First-principles data

gas-phase reaction ZrPhCl3 → ZrCl3 + Ph by PBE0-D3(BJ) -> Zr-C distance to the leaving ligand in the reactant 2.168 Å, total Wiberg-Mayer bond order to the leaving ligand 0.89, relaxed force constant of the bond that breaks 214 N/m, Bader charge on the leaving ligand in the reactant -0.46 e, electronic dissociation energy to unrelaxed fragments 363 kJ/mol
gas-phase reaction ZrMe(NMe2)3 → Zr(NMe2)3 + Me by PBE0-D3(BJ) -> Zr-C distance to the leaving ligand in the reactant 2.263 Å, total Wiberg-Mayer bond order to the leaving ligand 0.79, relaxed force constant of the bond that breaks 165 N/m, Bader charge on the leaving ligand in the reactant -0.60 e, electronic dissociation energy to unrelaxed fragments 358 kJ/mol